DFT results

Task: estimate the mBEEF result for YLaP2 (P4/mmm).
Answer: cell volume per atom 25.5 Å3/atom